Compound	Symmetry	System	Theory	Remark	Specific surface energy [J/m2]
Sr4Ga8Ge15	#121	(112) face	r2SCAN+rVV10	may be polar	1.05